{"formula": "PdSi on SiGe(110)", "xc": "r2SCAN with HSE06 band edges", "Φ_Bn [eV]": 0.85, "Φ_Bp [eV]": 0.19}
{"formula": "Ti2AlC(0001) on a SrMoO4(101) substrate", "xc": "r2SCAN+rVV10 with HSE06 band edges", "remark": "this method failed a lab check: a barrier's change between two metals on one substrate", "Φ_Bn [eV]": 0.36, "Φ_Bp [eV]": 4.83}
{"formula": "ZnO(10-10) covered by OsO2", "xc": "r2SCAN with HSE06 band edges", "remark": "this method failed its lab check", "Φ_Bn [eV]": 0.93, "Φ_Bp [eV]": 1.57}
{"formula": "TaB(111) on a Te(10-10) substrate", "xc": "r2SCAN+rVV10 with HSE06 band edges", "remark": "this method failed a lab check: a barrier's change between two metals on one substrate", "Φ_Bn [eV]": 0.28, "Φ_Bp [eV]": 0.13}
{"formula": "V3Pt on GaN(0001)", "xc": "r2SCAN with HSE06 band edges", "remark": "this method failed its lab check", "Φ_Bn [eV]": 0.54, "Φ_Bp [eV]": 2.61}
{"formula": "Ir(001)/K-terminated cubic perovskite-type KMgF3(001) interface", "xc": "r2SCAN+rVV10 with HSE06 band edges", "Φ_Bn [eV]": 6.29}
{"formula": "N-terminated diamond(100) covered by Ru", "xc": "r2SCAN with HSE06 band edges", "remark": "this method failed its lab check", "Φ_Bn [eV]": 2.83, "Φ_Bp [eV]": 2.47}
{"formula": "WB on AlSb(001)", "xc": "r2SCAN with HSE06 band edges", "remark": "this method failed its lab check", "Φ_Bn [eV]": 0.95, "Φ_Bp [eV]": 0.62}
{"formula": "Sn(100) on CdF2(111) (fluorite structure)", "xc": "r2SCAN+rVV10 with HSE06 band edges", "Φ_Bn [eV]": 0.27}
{"formula": "Mo(100)–MoSSe monolayer (S side down) interface", "xc": "r2SCAN+rVV10 with HSE06 band edges", "remark": "the sheet didn't stay whole; this method failed a lab check: a barrier's change between two contacts, against spectra", "Φ_Bn [eV]": 0.724, "Φ_Bp [eV]": 1.223}
{"formula": "Ba(110) on KBr(110) (rock salt structure)", "xc": "r2SCAN+rVV10 with HSE06 band edges", "Φ_Bn [eV]": 0.59}
{"formula": "Cr(110) on a TiNiSn(110) substrate", "xc": "r2SCAN+rVV10 with HSE06 band edges", "remark": "this method failed a lab check: a barrier's change between two metals on one substrate", "Φ_Bn [eV]": -0.05, "Φ_Bp [eV]": 0.64}